Simulation summary

DFT-r2SCAN gives Fe on Al's site in YAl3N4 (Cm) (an ordered alloy, on the 2a site with 4 N neighbours at a mean 1.96 Å) a unpaired electrons (charge +3) of 2, a unpaired electrons (charge +2) of 3, a unpaired electrons (charge +1) of 4, a unpaired electrons (charge 0) of 5, a unpaired electrons (charge -1) of 4 and a local moment on the Fe atom (charge +3, in its PAW sphere) of 1.45 μB. r2SCAN+rVV10 predicts that the band of the bend of OH bonded to Si (mixed with the Si-O stretch of OH bonded to Si; motion of the slab's own bonds; 4 modes per cell) at the reacting site before the step O-H* + SiMe2(NMe2)2 → O-SiMe2(NMe2)* + HNMe2 on (101)-oriented alpha-cristobalite SiO$_{2}$ with 4.9 Q3 Si-OH surface sites per nm² (A$_{cell}$ = 1.6 nm²) (remark: not checked against measurements) has an infrared intensity (per cell, field normal to the surface) of 130 km/mol. r2SCAN with half a core hole gives an O atom (neighbours Ga at 1.83 Å (which has 5 O), Zn at 1.94 Å (5 O), Zn at 2.10 Å (5 O), In at 2.17 Å (6 O)) in amorphous In-Ga-Zn-O (In:Ga:Zn = 4:1:1) (non-defective cell, melt-quench realization 2, spectrum broadened by 1 eV, photon energies calibrated using the experimental ZnO peak) (remark: not checked against measurements; a learned potential made the glass) a peak cross-section of the O K-edge absorption (1st of 4 peaks) of 0.86 Mb, a peak cross-section of the O K-edge absorption (2nd of 4 peaks) of 0.89 Mb, a peak cross-section of the O K-edge absorption (3rd of 4 peaks) of 0.73 Mb and a peak cross-section of the O K-edge absorption (4th of 4 peaks) of 1.09 Mb. DFT-r2SCAN predicts that F interstitial at the Σ5 (210)[001] symmetric tilt grain boundary in CsCl-type NiAl (most energetically favourable interstice, solute density of one atom per 0.73 nm²) (remark: not checked against measurements) has a segregation energy from an interstitial site in bulk NiAl (negative if bound) of -2.04 eV. DFT-r2SCAN predicts that a Zn atom (bonded to 4 O; 3.34 Å from the defect) at interstitial H (charge -1; as H on metal; nearest metals In at 1.9 Å, In at 2.0 Å, Zn at 2.2 Å, Ga at 3.2 Å and Zn at 3.3 Å) in InGaZnO$_{4}$ (amorphous, low density, 5.53 g/cm³) (remark: not checked against measurements; a learned potential made the glass; usually not the lowest form at this charge; without the cell's charged background, about 0.2 eV higher per unit of positive charge; with the core hole its sign may differ) has an initial-state Zn 1s binding-energy shift (relative to its element's mean in the defect-free film) of -0.26 eV and an initial-state Zn 1s binding-energy shift (relative to the same atom without the defect) of -0.05 eV. ωB97M-V//ωB97X-D3(BJ) gives gaseous Mo(EtCp)(NO) (name: (ethylcyclopentadienyl)(nitrosyl)molybdenum) (remark: a ground state's spin is unsure) an electronic energy of the singlet relative to the triplet of 0.12 eV and an electronic energy of the quintet relative to the triplet of 0.37 eV. LAK ΔSCF on r2SCAN geometries predicts that an O atom (neighbours Zn at 1.95 Å (which has 4 O), Zn at 2.04 Å (5 O), In at 2.15 Å (5 O), In at 2.24 Å (4 O); 2.93 Å from the defect) at an O vacancy holding one H (charge -1; as H on metal; the missing O was bonded to 3 In; nearest metals In at 2.1 Å, In at 2.1 Å, In at 2.3 Å, In at 3.5 Å and Zn at 3.5 Å) in amorphous oxide of In and Zn in the atomic ratio 1:5 (remark: not checked against measurements; a learned potential made the glass; it may ionize in a larger cell; metals trap two of the electrons, and in HSE06 such forms are almost never as stable as charge +1; without the cell's charged background, about 0.2 eV higher per unit of positive charge) has a core-level O 1s binding-energy shift (relative to its element's mean in the defect-free film) of -0.46 eV. LAK on r2SCAN geometries predicts that an In atom (bonded to 5 O at 2.08 to 2.44 Å) in amorphous In2O3 (defect-free, quenched sample 3) (remark: such values missed their lab check, which had only other elements; a learned potential made the glass) has a quadrupole coupling C_Q of ¹¹⁵In of -157 MHz. PBEsol + defect scattering theory predicts that W incorporated on the Si sublattice (W$_\text{Si}$) in RuSi (Pm-3m, no. 221) (remark: not checked against measurements; spin-orbit coupling would change it) has a residual resistivity in the dilute limit of 15.6 μΩ cm per at.%. transition-state theory on HSE06-D3(BJ)//r2SCAN+rVV10 gives the reaction SiCl4(g) → SiCl3* + Cl* (dissociative adsorption) at two top atoms that surface each other across a trough (bare Si and bare Si) on Si(110) with H termination away from the reaction site (lateral cell area of 1.25 nm²) (remark: r2SCAN+rVV10 missed its lab check on barriers) a log10 of the rate constant of crossing the barrier in s⁻¹ (from the adsorbed state, 800 °C) of 9.6 and a log10 of the rate constant of crossing the barrier in s⁻¹ (from the adsorbed state, 1000 °C) of 10.1. PBE0-D3(BJ)//ωB97X-D3(BJ) predicts that the gas-phase dissociative electron attachment e⁻ + Y(vinyl)Cl2 → Y(vinyl)Cl + Cl⁻ (remark: not checked against measurements) has a thermochemical threshold energy at 0 K of 1.78 eV. RPBE gives Ru lattice-matched in-plane to an Pd(111) substrate (remark: the same calculation in r2SCAN+rVV10 missed its lab check on wetting; the slab's magnetism may be an artefact) an energy per atom to add monolayer 1 from the unstrained bulk metal (negative if it wets) of 0.97 eV, a change in surface energy from the first monolayer, against the bulk metal of 2.26 J/m², a binding energy per atom of the first monolayer against free atoms (positive if bound) of 5.01 eV and an energy per atom to bury the first monolayer under the substrate's top layer of -0.59 eV. harmonic transition-state theory on r2SCAN+rVV10//rev-vdW-DF2 gives the reaction Ru(cyclo[C(CHCH3)CHCHCHCH])(EtCp)* → Ru(EtCp)* + cyclo[C(CHCH3)CHCHCHCH]* on Ru(0001) (remark: the same calculation in rev-vdW-DF2 missed its lab check on barriers) a log10 of the forward rate constant in s⁻¹ (200 °C) of 11.8, a log10 of the forward rate constant in s⁻¹ (300 °C) of 12.1, a log10 of the forward rate constant in s⁻¹ (400 °C) of 12.3 and a log10 of the backward rate constant in s⁻¹ (300 °C, per site at unit coverages) of 3.5. DFT-r2SCAN predicts that the Si-terminated fluorite CoSi2(111) / about 10 Å of melt-quenched TaN / Si-terminated fluorite CoSi2(111) junction (the lowest in energy of 3 small samples, listed from the bottom up, close-packed rows parallel, the two leads aligned) (remark: this method missed its lab check; a learned potential made the glass) has a rigid work of separation (at the weakest rigid cut) of 3.33 J/m², a relaxed work of separation (at the weakest rigid cut) of 2.75 J/m², a rigid work of separation (between the lower CoSi2 and the TaN) of 3.33 J/m² and a rigid work of separation (between the TaN and the upper CoSi2) of 4.33 J/m². HSE06 on r2SCAN geometries predicts that an O atom (bonded to 3 Ga; 2.54 Å from the defect) at interstitial H (charge -1; as a hydroxyl; nearest metals Ga at 2.4 Å, Ga at 2.4 Å, Ga at 2.8 Å, Ga at 3.2 Å and Ga at 3.4 Å) in Ga$_{2}$O$_{3}$ (amorphous) (remark: such values missed their lab check; a learned potential made the glass; metals trap two of the electrons, and in HSE06 such forms are almost never as stable as charge +1; includes a lasting rearrangement of the glass) has a quadrupole coupling C_Q of ¹⁷O of 5.40 MHz. DFT-r2SCAN predicts that Si at the Σ11 (332)[1-10] symmetric tilt grain boundary in bcc Mo (substituting for Mo 3.8 Å from the boundary plane, one solute atom per 0.93 nm²) (remark: this method missed its lab check) has a segregation energy from a substitutional site in bulk Mo (negative if bound) of 0.06 eV.